{"formula": "clean platinum (111) surface", "case": "reaction Ru(acac)3 → C15H20O6Ru* + H* (by C-H scission; Ru(acac)3 = tris(acetylacetonato)ruthenium), 1.67 nm² cell", "xc": "rev-vdW-DF2//r2SCAN+rVV10", "remark": "r2SCAN+rVV10 missed its lab check on barriers; its electronic state is in doubt; the adsorbed molecule has a nearly broken bond", "activation barrier (from the adsorbed state) [eV]": 1.25}
{"formula": "bare NiAl(110)", "case": "tetrakis(tert-butoxo)hafnium adsorbed, 0.92 nm² cell", "xc": "r2SCAN+rVV10", "remark": "crowded by its periodic images", "shortest distance from the molecule's O to the surface's Al [Å]": 1.90, "shortest distance from the molecule's Hf to the surface's Al [Å]": 3.12, "shortest distance from the molecule's Hf to the surface's Ni [Å]": 3.06, "elongation of the molecule's most stretched Hf-O bond on adsorption [%]": 10, "net Bader charge of the adsorbed molecule [e]": -0.56}
{"formula": "H-terminated 4H-SiC(0001) (one H per surface Si atom)", "case": "1.56 nm² cell", "xc": "r2SCAN+rVV10", "remark": "on the hexagonally stacked one of this polytype's two terraces", "highest occupied level of the slab (relative to vacuum) [eV]": -6.13, "lowest unoccupied level of the slab (relative to vacuum) [eV]": -2.81}
{"formula": "hydroxylated wurtzite ZnO(0001), with 5.6 bridging OH per nm²", "case": "reaction [C6H5N]H* + Hf(NMe2)4 → [C6H5N]Hf(NMe2)3* + HNMe2 (Hf(NMe2)4 = tetrakis(dimethylamido)hafnium) at a full inhibitor layer of aniline (bound by aniline + OH* → C6H6N* + H2O; 4.9 per nm²), 1.44 nm² cell, gas at 10 Pa", "xc": "transition-state theory on optB88-vdW//r2SCAN+rVV10", "remark": "not checked against measurements; from a constrained structure, not a true saddle; the final products' energy is unknown; the polar slab has an unscreened field; with estimated vibrations", "log10 of the net rate per site in s⁻¹, ignoring competing reactions (150 °C)": -90.1, "log10 of the net rate per site in s⁻¹, ignoring competing reactions (250 °C)": -74.3, "log10 of the net rate per site in s⁻¹, ignoring competing reactions (350 °C)": -63.6}
{"formula": "amorphous HfO2 with 6.7 OH per nm²", "case": "(cyclopentadienyl)indium adsorbed on a full inhibitor layer of (dimethylamino)trimethylsilane (bound by SiMe3(NMe2) + H* → SiC3H9* + C2H7N; 2.5 per nm²), 1.19 nm² cell", "xc": "transition-state theory on ωB97M-V//r2SCAN+rVV10", "remark": "not checked against measurements; one patch of a glass that a learned potential made; with estimated vibrations", "Arrhenius activation energy of molecular desorption (250 °C) [eV]": 0.66, "log10 of the rate constant of molecular desorption in s⁻¹ (150 °C)": 8.3, "log10 of the rate constant of molecular desorption in s⁻¹ (250 °C)": 9.8, "log10 of the rate constant of molecular desorption in s⁻¹ (350 °C)": 10.8}
{"formula": "OH-terminated amorphous InGaZnO₄ (6.9 OH nm⁻²)", "case": "reaction [C6H5N]H* + Ru(EtCp)2 → [C6H5N]Ru(EtCp)* + EtCpH (Ru(EtCp)2 = bis(ethylcyclopentadienyl)ruthenium) at a full inhibitor layer of aniline (bound by aniline + OH* → C6H6N* + H2O; 4.3 per nm²), less one molecule per cell,, 1.16 nm² cell", "xc": "HSE06-D3(BJ)//r2SCAN+rVV10", "remark": "not checked against measurements; one patch of a glass that a learned potential made; the slab has a lower form", "reaction energy (from the separated reactants to the adsorbed products) [eV]": 2.73, "reaction energy (from the separated reactants to the separated products) [eV]": 2.76}
{"formula": "(101) face of α-cristobalite (SiO₂) bearing 4.9 silicon–hydrogen bonds per square nanometer", "case": "RuO4 adsorbed, 1.63 nm² cell", "xc": "rev-vdW-DF2//r2SCAN+rVV10", "remark": "not checked against measurements; a lower, reacted state exists", "molecular adsorption energy (negative if bound) [eV]": -0.24}
{"formula": "OH-terminated amorphous Al₂O₃ (7.2 OH nm⁻²)", "case": "reaction SiHCl3 → SiHCl2* + Cl* (with one of the surface's OH pulled off it and onto the Si, so that the unit has no bond to the surface), 1.11 nm² cell", "xc": "r2SCAN+rVV10", "remark": "one patch of a glass that a learned potential made; other bonds change too; the slab has a lower form", "Si-O distance at the transition state (a bond that the reaction forms) [Å]": 1.68, "Cl-Al distance at the transition state (a bond that the reaction forms) [Å]": 3.04, "Si-Cl distance at the transition state (a bond that the reaction breaks) [Å]": 2.71, "lower bound on the transition state's imaginary frequency [cm-1]": 78}
{"formula": "bare TiN(100)", "case": "bis(ethylcyclopentadienyl)ruthenium adsorbed on a full inhibitor layer of phenylphosphonic acid (bound by PhPO3H2 → PC6H6O3* + ½ H2; 4.5 per nm²), less one molecule per cell,, 1.78 nm² cell", "xc": "r2SCAN+rVV10", "remark": "not checked against measurements", "molecular adsorption energy (negative if bound) [eV]": -0.71}
{"formula": "clean ruthenium (0001) surface", "case": "H2O adsorbed on a full inhibitor layer of chlorotrimethylsilane (bound by SiMe3Cl → SiC3H8Cl* + ½ H2; 2.5 per nm²), 1.57 nm² cell", "xc": "transition-state theory on r2SCAN+rVV10", "remark": "this method missed its lab check on layers' densities and losses; includes a rearrangement of the surface; some of the layer's molecules broke further as it was packed", "Arrhenius activation energy of molecular desorption (250 °C) [eV]": 0.49, "log10 of the prefactor of molecular desorption in s⁻¹ (250 °C)": 16.3, "log10 of the rate constant of molecular desorption in s⁻¹ (150 °C)": 10.4, "log10 of the rate constant of molecular desorption in s⁻¹ (250 °C)": 11.5, "log10 of the rate constant of molecular desorption in s⁻¹ (350 °C)": 12.3, "log10 of the rate constant of molecular desorption in s⁻¹ (450 °C)": 12.8}
{"formula": "clean copper (111) surface", "case": "bis(ethylcyclopentadienyl)ruthenium adsorbed on a full inhibitor layer of isopropanol (bound by iPrOH → C3H7O* + ½ H2; 3.4 per nm²), 1.48 nm² cell", "xc": "r2SCAN+rVV10", "shortest distance from the molecule's H to an inhibitor's H [Å]": 2.29, "height of the precursor's Ru above the undisturbed layer's top heavy atom [Å]": 3.3, "net Bader charge of the adsorbed molecule [e]": 0.01}
{"formula": "GaN(0001), with OH on three in four of the top Ga atoms and H2O on the rest", "case": "MoCl5 adsorbed, 1.05 nm² cell", "xc": "optB88-vdW//r2SCAN+rVV10", "remark": "not checked against measurements; a lower, reacted state exists; includes a surface proton's move; the polar slab has an unscreened field; the slab has a lower form", "molecular adsorption energy (negative if bound) [eV]": -1.85}